First-principles data

Within DFT-LDA, TiO₂ (anatase, 8 f.u.) with Ti partially replaced by 2 La and 1 W (lowest arrangement found, stress-free, space group P1, the ideal anatase cell's axes a ≤ b) (remark: not checked against measurements; the anatase cell is probably only metastable; the anatase cell is partly reconstructed) is found to have a maximum deviation of the cell angles from 90° of 11.4 degrees. MgO in the rock-salt structure with Be occupying 6 of the 16 Mg sites in the cell (one quasi-random cell, stress-free, space group P1, pseudocubic axes a ≤ b ≤ c) was studied in DFT (PBEsol) (remark: not checked against measurements; the rock-salt cell is probably only metastable; the rock-salt cell is far from its ideal form), where its maximum deviation of the cell angles from 90° equals 7.1 degrees.